DFT results

r2SCAN+rVV10 run on SnHf2SSe5 [P3m1], neutral vacant selenium site (site 2 of 5), 36 atoms/cell (remark: doubtful: the moment doesn't fit the electron count, so bands are partly filled on this k-mesh) finished: M_tot per cell = 1.298 μB, maximum atom-resolved spin moment = 0.199 μB
PBEsol+U+SOC run on β-lead dioxide, scandium atom occupying a lead lattice site, site fraction 1/8 (remark: doubtful) finished: M_tot per cell = 0.007 μB, maximum atom-resolved spin moment = 0.001 μB
PBEsol run on Mg2HgZnS4 (magnesium mercury zinc sulfide) [I-42m] finished: length of lattice vector a = 5.665 angstrom, cell length c = 11.11 angstrom, volumetric mass density = 4.125 g/cm³, average distance from each atom to its closest neighbor = 2.383 angstrom, mean bond length at the Mg site for 4-fold coordination = 2.440 angstrom
HSE03 run on ScKSeTe [R3m], (11-20) facet, 6.1 Å thick layer (remark: doubtful: it includes the strain energy of another functional's geometry) finished: specific surface energy = 0.49 J m⁻²
r2SCAN run on MoTi2Ge2Si4 [C222], gallium atom occupying a germanium lattice site, site fraction 1/8 finished: substitution energy = -0.07 eV
r2SCAN+D3(BJ)-ATM+SOC run on Ta6GeSe11 [P3], pair in the far arrangement (remark: doubtful: it includes the strain energy of another functional's geometry) finished: E_int of the pair (< 0 for attraction) = 0.187 eV
r2SCAN+SOC run on Au7Cu2 [P-31m], Pt substituting for Au (next to 6 Au and 6 Cu), 1 in 21 (remark: doubtful: it includes the strain energy of another functional's geometry) finished: substitution energy = -0.18 eV
r2SCAN run on strontium trisulfide [P-421m], (100) facet, 10.0 Å thick layer finished: ionization potential = 5.37 eV
r2SCAN run on Pt7AlGe2 [I4/mmm], Sn substituting for Ge, 1 in 6 finished: length of lattice vector a = 3.973 angstrom, cell length c = 20.48 angstrom, mean dopant-site bond length (CN = 8) = 2.677 angstrom, ΔV_atom/V_atom = 1.990 %
HSE06 run on HfPt2O6 (hafnium platinum oxide) [P-31m] finished: computed largest gap near EF = 3.319 eV, computed E_gap (HOMO-LUMO) = 3.319 eV
r2SCAN+rVV10 run on NiC4N2H8O4 [C2/m], chlorine atom occupying an oxygen lattice site, site fraction 1/8 finished: M_tot per cell = 5 μB, maximum atom-resolved spin moment = 1.674 μB
PBEsol run on Ca2SnTe3 (calcium tin telluride) [P-3m1] finished: direction-averaged hole mass mh (harmonic mean) = 0.308 mₑ, polycrystalline shear modulus in the Voigt-Reuss-Hill approximation = 24.81 GPa, VRH Young's modulus = 62.20 GPa, elastic constant C11 = 71.86 GPa, elastic constant C12 = 21.04 GPa
HSE06 run on Bi2Sb2Ga2Te9 [C2/m], sheet, 2L finished: computed direct gap Eg,dir = 0.627 eV
r2SCAN run on Mg4ScZn5 intermetallic [P4/mmm], neutral antisite zinc on the scandium sublattice, 40-atom simulation cell, with respect to the elemental phases finished: ΔEf = 1.05 eV
r2SCAN run on Y3RhGa3Sn2 [P-62m], (10-10) surface, 18.6 Å film finished: specific surface energy = 0.87 J m⁻²
HSE06 run on BaIrAs2 (barium iridium arsenide), (001) film, thickness t ≈ 11 Å (ordered-cell indices), Co substitution at the outermost Ir sites finished: workfunction = 3.37 eV
PET-MAD-S 1.6 (machine-learned potential) run on Nb2ZnAl3 intermetallic [P63/mmc] finished: minimum optical phonon frequency ω_min at the Γ point (imaginary modes negative) = 101.7 1/cm
TM run on dizirconium carbide [P-3m1], titanium atom occupying a zirconium lattice site, 5.56% Ti substitution finished: electronic density of states near the Fermi level (within about 0.4 eV) = 0.811 states/eV per atom
HSE06 run on WInO4 [P21/c] finished: electronic density of states near the Fermi level (within about 0.4 eV) = 0.308 states/eV per atom
r2SCAN run on In3Al2As5 (indium aluminum arsenide) [I-4m2] finished: length of lattice vector a = 4.193 angstrom, cell length c = 29.70 angstrom
r2SCAN run on HfSeTe, neutral Hf vacancy (next to 4 Se and 2 Te) in a sheet, 27-atom cell (remark: doubtful) finished: ionization potential = 5.49 eV
optB88-vdW run on LaIr2SnGe (lanthanum iridium tin germanide) [P4/nmm], aluminum atom occupying a germanium lattice site, site fraction 1/8 (remark: doubtful: it includes the strain energy of another functional's geometry) finished: substitution energy = -0.48 eV
DD-r2SCANH+SOC run on W2MoTe6 [P3m1], neutral Mo-on-W antisite (site 1 of 2), 36-atom cell finished: computed largest gap near EF = 0.922 eV, computed E_gap (HOMO-LUMO) = 0.922 eV
r2SCAN run on Ni2AuCu intermetallic [I-4m2] (remark: doubtful) finished: elastic constant C11 = -127.7 GPa, elastic constant C12 = 509.8 GPa, elastic constant C13 = 159.2 GPa, elastic constant C33 = 235.6 GPa, elastic constant C44 = 68.65 GPa